formula; symmetry; theory; result; measured
Ca2H3Br; P-3m1; r²SCAN; V/N 15.1 Å³/atom; -
chalcopyrite AgAlS2; I-42d; PBEsol+D3(BJ); calculated direct gap E_g,dir 1.837 eV; band gap = 3.13 eV (chalcopyrite)